{"compound": "alpha-Al2O3", "space_group": "R-3c", "system": "interstitial Ni, charge +2, spin 1, about S6 symmetry, nucleus: O with 4 Al at 1.85 to 1.99 Å, 4.62 Å from the atom with the most spin, mean of 6 alike", "method": "DD-PBE0 on HSE06 geometries", "¹⁷O Fermi contact term [MHz]": -0.56, "electron–nuclear dipolar coupling constant T for ¹⁷O (A∥ = A_iso + 2T) [MHz]": -0.23, "e²qQ/h for ¹⁷O [MHz]": 2.42, "local spin population from Voronoi analysis [electrons]": 0.002}